{"compound": "Sn2GeSiO8", "space_group": "Pm", "method": "SevenNet-l3i5 (machine-learned potential)", "polycrystalline shear modulus in the Voigt-Reuss-Hill approximation [GPa]": 108.8, "E_Hill [GPa]": 276.8, "Poisson's ratio (Voigt–Reuss–Hill average)": 0.272, "isotropic aggregate V_P [km s⁻¹]": 7.576, "transverse sound velocity v_t of the polycrystalline aggregate [km s⁻¹]": 4.238, "Debye temperature (elastic) [K]": 638.4}
{"compound": "ordered AlSb0.25As0.75", "space_group": "P3m1", "method": "PET-OMat-S (machine-learned potential)", "polycrystalline shear modulus in the Voigt-Reuss-Hill approximation [GPa]": 34.39, "E_Hill [GPa]": 86.61, "elastic stiffness constant C11 [GPa]": 107.3, "elastic stiffness constant C12 [GPa]": 38.04, "elastic stiffness constant C13 [GPa]": 30.72, "elastic stiffness constant C33 [GPa]": 126.2}
{"compound": "In3GaSb4", "space_group": "Pm", "method": "MACE-MPA-0+D3(BJ) (machine-learned potential)", "polycrystalline shear modulus in the Voigt-Reuss-Hill approximation [GPa]": 19.83, "E_Hill [GPa]": 52.12}
{"compound": "Re2MoO9", "space_group": "P4/mmm", "method": "CHGNet 0.3.0 (machine-learned potential)", "polycrystalline shear modulus in the Voigt-Reuss-Hill approximation [GPa]": 95.51, "E_Hill [GPa]": 246.4, "elastic stiffness constant C11 [GPa]": 510.4, "elastic stiffness constant C12 [GPa]": 52.96, "elastic stiffness constant C13 [GPa]": 41.15, "elastic stiffness constant C33 [GPa]": 472.3}
{"compound": "Co2CuAg", "space_group": "P3m1", "method": "PET-OMat-S (machine-learned potential)", "polycrystalline shear modulus in the Voigt-Reuss-Hill approximation [GPa]": 52.71, "E_Hill [GPa]": 140.6, "elastic stiffness constant C11 [GPa]": 239.4, "elastic stiffness constant C12 [GPa]": 123.5, "elastic stiffness constant C13 [GPa]": 81.72, "elastic stiffness constant C33 [GPa]": 225.9}
{"compound": "AuZn3", "space_group": "Pm-3m", "method": "PET-OMAD-S (machine-learned potential)", "polycrystalline shear modulus in the Voigt-Reuss-Hill approximation [GPa]": 23.18, "E_Hill [GPa]": 65.37, "elastic stiffness constant C11 [GPa]": 141.1, "elastic stiffness constant C12 [GPa]": 111.6, "elastic stiffness constant C44 [GPa]": 31.39, "Poisson's ratio (Voigt–Reuss–Hill average)": 0.410}
{"compound": "ordered Sn0.5Ge0.5", "space_group": "P63/mmc", "method": "SevenNet-0 (machine-learned potential)", "polycrystalline shear modulus in the Voigt-Reuss-Hill approximation [GPa]": 9.91, "E_Hill [GPa]": 27.59, "ΔE relative to the WZ phase [meV/atom]": 98.50, "Poisson's ratio (Voigt–Reuss–Hill average)": 0.392, "isotropic aggregate V_P [km s⁻¹]": 2.989, "transverse sound velocity v_t of the polycrystalline aggregate [km s⁻¹]": 1.260}
{"compound": "WMoO6", "space_group": "P21", "method": "SevenNet-0 (machine-learned potential)", "polycrystalline shear modulus in the Voigt-Reuss-Hill approximation [GPa]": 45.48, "E_Hill [GPa]": 105.2, "Poisson's ratio (Voigt–Reuss–Hill average)": 0.157, "isotropic aggregate V_P [km s⁻¹]": 4.550, "transverse sound velocity v_t of the polycrystalline aggregate [km s⁻¹]": 2.904, "Debye temperature (elastic) [K]": 390.0}